Computed values

CaIr2P2 (I4/mmm), no spin; r²SCAN; density 10.33 g/cm³; cohesive energy 5.47 eV/atom; states at Fermi level 0.39 per eV per atom